Calculations on SiGe5C6 (P31m) with revPBE (remark: doubtful: it includes the strain energy of another functional's geometry) yield a heat of formation of 0.46 eV/atom.
With GGA-PBEsol, we obtain for AlNi4CoSi4 (Cmmm) a heat of formation of -0.49 eV/atom.